First-principles data

a single Rh adatom on Cu(110) was studied in transition-state theory on PBEsol with r2SCAN+rVV10's prefactor (remark: the same calculation in r2SCAN+rVV10 missed its lab check on barriers; the prefactor is assumed, and may be tenfold off), where its site-exchange rate per path with a top-layer atom, 25 °C equals 1.7e+06 s⁻¹, its site-exchange rate per path with a top-layer atom, 100 °C equals 2.9e+07 s⁻¹, its site-exchange rate per path with a top-layer atom, 250 °C equals 7.4e+08 s⁻¹ and its site-exchange rate per path with a top-layer atom, 400 °C equals 4.5e+09 s⁻¹.